Computed values

Compound  Case  Functional  Remark  Result
otherwise clean GaAs(001)-β2(2×4)  reaction PH3(g) + CH3* → PH2* + CH4(g) (exchange with a surface group; the molecule's H atom bonds to the surface group's C atom, and the rest of the molecule stays on the surface) at a surface Ga atom at the trench's edge, a neighbouring As bears H, 2.55 nm² cell  RPBE//r2SCAN+rVV10  not checked against measurements  binding energy before reaction (negative if bound) -0.11 eV; reaction energy with both reactants and products at infinite separation -0.16 eV; E(separated products, best site found) − E(separated reactants) -0.67 eV; product-complex energy relative to the separated reactants (products adsorbed, not yet desorbed) -0.01 eV; desorption energy of the gaseous product -0.16 eV
adsorbate-free anatase TiO2(001)  etch step CH3Cl(g) → CH3 (on 1 O) + Cl (on 1 Ti), with the surface's Ti-O parted (CH3Cl breaking its C-Cl bond), 1.28 nm² cell  HSE06-D3(BJ)//r2SCAN+rVV10  not checked against measurements; the surface is metastable, as it has a lower form  initial-state adsorption energy E_ads (negative values indicate binding) -0.63 eV; energy of reaction, separated reactants to product -1.65 eV
Si(100)-(2×1), with one Cl on each dimer atom  etch step Cl2(g) → Cl (held as an anion, near the surface but with no covalent bond to it) + Cl (on the site's own Si and its neighbour Si), with the surface's Si-Si parted (the first reaction of Cl2 near the Si-Ge back bond of (*Ge)(*Si)(*SiCl)SiCl; Ge in place of one of the site's Si neighbours), 1.18 nm² cell  r2SCAN+rVV10  not checked against measurements  binding energy of the reactant to the surface (negative if bound) -0.18 eV; relative energy of the product (separated reactants = 0) -0.25 eV
(101) face of low cristobalite (SiO2) bearing 4.9 Cl atoms per nm²  etch step (*O)2SiCl2 + HCl(g) → (*O)SiCl3 + *OH (HCl breaking the Si-O back bond; once the site has reacted with 1 HCl), 1.63 nm² cell  r2SCAN+rVV10  not checked against measurements  binding energy of the reactant to the surface (negative if bound) -0.15 eV; relative energy of the product (separated reactants = 0) 0.93 eV; ΔE_rxn (separated reactants → product, best site found) -0.02 eV